Within GGA-PBEsol, orthorhombic CoCaB4 (Cmmm, #65) is found to have a phonon-limited resistivity along the most conductive direction at 300 K of 15.05 uOhm cm, an electrical resistivity anisotropy ratio (max/min) of 2.40, a resistivity due to phonon scattering at 77 K, calculated with Ziman's formula of 0.78 uOhm cm, a temperature coefficient of resistivity (TCR) due to electron-phonon scattering at 300 K of 0.559 % per K, a Drude relaxation time at 300 K of 36.3 fs and a PBEsol plasma energy of 2.43 eV.